Simulation summary

crystal  case  method  remark  result
a-In-Zn-O (cation ratio In:Zn = 5:1)  In atom (bonded to 6 O; to 7 O without the defect; 2.91 Å from the defect) at interstitial H (charge +1; as a hydroxyl; nearest metals Zn at 2.5 Å, In at 2.6 Å, In at 2.7 Å, In at 2.9 Å and In at 3.1 Å)  LAK on r2SCAN geometries  such values missed their lab check, which had only other elements; a learned potential made the glass; the sign means little, as η is near 1  ¹¹⁵In quadrupolar coupling constant C_Q -244 MHz
hydroxylated α-quartz SiO2(0001) surface with a geminal silanol density of 9.7 OH/nm²  etch step (*O)SiF3 + HF(g) + NH3(g) → *OH + NH3(g) + SiF4(g) (HF breaking the last Si-O back bond, with NH3 as the proton's relay; once the site has reacted with 1 HF), 1.44 nm^2 surface supercell  HSE06-D3(BJ)//r2SCAN+rVV10  not checked against measurements; a proton is already shared or passed in the adsorbed state  total co-adsorption energy of the two molecules in the initial state, negative for binding -1.35 eV
SiO2 film on the Si(111) substrate  O atom (bonded to 2 Si at 1.64 to 1.66 Å with an angle of 137°; 1.7 Å from the defect's centre; 1.9 Å into the amorphous SiO2 from the interface) at a Si dangling bond (backed by two O and one Si) (charge 0; spin moment 1 μB; 1.4 Å into the amorphous SiO2 from the interface) in a stack  HSE06  one small model of the interface  q_IAO(O) in the ground state -0.90 e
interstitial oxygen near the interfaces of SiO2 on the polar basal faces of 4H-SiC  0.6 Å into the amorphous SiO2 from interface 2, the C face, (000-1), of 4H-SiC against SiO2, bonded to 1 C + 2 Si at charge +2, bonded to 2 Si at charge -2  HSE06  one site in one model; a metastable level; its depth differs with its charge; this method missed its lab check; includes rebonding  vertical charge transition level (charge +2 to +1) above the valence-band maximum of 4H-SiC 1.42 eV; energy gained by relaxing the defect in charge state +1 from the geometry of charge state +2 0.85 eV; mass-weighted distortion ΔQ (+2/+1) 4.8 amu^½ Å